DFT results

initially clean α-Al₂O₃(0001) after substitution of O by 2 Cl (2.9 nm⁻²), recoil ejection of AlCl from the surface, kick along the outward normal to the group fragment of 1 Al and 1 Cl as a whole with ligands that it shared with its neighbours, which has 3 Al-O and 1 Cl-Al bonds to the surface and whose Al lies 2.31 Å below the highest atom, 1.37 nm² cell at 0 K, one trajectory after a recoil of 22.56 eV by r²SCAN molecular dynamics → force pulling the fragment of 1 Al and 1 Cl back (at 6.5 fs) 6.87 eV/Å, force pulling the fragment of 1 Al and 1 Cl back (at 13.23 fs) 8.44 eV/Å, force pulling the fragment of 1 Al and 1 Cl back (at 20.39 fs) 7.72 eV/Å, force pulling the fragment of 1 Al and 1 Cl back (at 29.53 fs) 4.16 eV/Å, force pulling the fragment of 1 Al and 1 Cl back (at 39.61 fs) 2.45 eV/Å, force pulling the fragment of 1 Al and 1 Cl back (at 50.59 fs) 1.33 eV/Å